DFT (PBE) predicts that a (11-20) slab of Co<sub>2</sub>NiSi<sub>6</sub> [P-3m1] (film thickness 5.7 Å) has an electron work function of 4.73 eV.
DFT (PBEsol) gives the (11-20) surface of HfMoN2 [P-6m2] (3.6 Å film) an electron work function of 3.26 eV.
DFT-LDA gives a 2D sheet of nickel thiophosphate [C2/m] (1L) (remark: not the ground state; doubtful) an electron work function of 5.19 eV.
DFT (PBEsol) gives a (11-20) slab of Fe<sub>3</sub>Mn [R-3m] (film thickness 6.0 Å) (remark: doubtful) an electron work function of 4.51 eV.
DFT (PBE) gives a (100) slab of CoP<sub>2</sub>Zr [P4/nmm] (film thickness 5.4 Å) an electron work function of 4.35 eV.
DFT (PBEsol) predicts that a (11-20) slab of ordered Sc<sub>0.5</sub>In<sub>0.5</sub>N [R-3m] (film thickness 4.9 Å) has an electron work function of 4.19 eV.
DFT (PBE) gives a (110) slab of ordered Hf<sub>0.5</sub>Zr<sub>0.5</sub>Zn [P4mm] (film thickness 8.7 Å) an electron work function of 3.81 eV.
PBE+D3(BJ) gives a sheet of HfZrSe2Te2 [Pm] (2 layers) (remark: doubtful) an electron work function of 4.82 eV.
DFT (PBEsol) predicts that a (10-10) thin film of titanium (thickness ≈ 14 Å, Ta substituted for the outermost Ti) (remark: doubtful) has an electron work function of 3.99 eV.
DFT (PBEsol) predicts that a (110) slab of B2 CoFe (film thickness 11.9 Å) has an electron work function of 5.00 eV.
DFT (PBE) predicts that the (111) surface of vacancy-ordered double perovskite Cs2MoCl6 [Fm-3m] (18.4 Å film) has an electron work function of 5.00 eV.
DFT (PBE) gives a 2D sheet of HSn<sub>3</sub> (outermost H replaced by Cl) an electron work function of 6.11 eV.
DFT (PBEsol) predicts that a (111) thin film of ruthenium metal (thickness ≈ 11 Å, Ir substituted for the outermost Ru) has an electron work function of 5.41 eV.
DFT (PBEsol) gives a (11-20) slab of ordered Ta<sub>0.5</sub>Nb<sub>0.5</sub>C [R-3m] (film thickness 6.3 Å) an electron work function of 4.18 eV.
Experimentally, B (amorphous) has a work function of 4.45 eV. DFT (PBEsol) predicts that the (0001) surface of α-B [R-3m] (12.5 Å film) has an electron work function of 4.81 eV.
DFT-LDA predicts that a (110) film of LaAlGe (about 8 Å thick, with In for the outermost Al) has an electron work function of 3.87 eV.